Simulation summary

DFT (PBEsol) run on Pb₄C₃Ge in #115 (remark: doubtful) finished: density of states within about 0.2 eV of the Fermi level = 0.170 states/eV per atom
MACE-MPA-0 (machine-learned potential) run on ordered Cs₀.₅Rb₀.₅Cl in #164 finished: elastic constant C44 = 7.13 GPa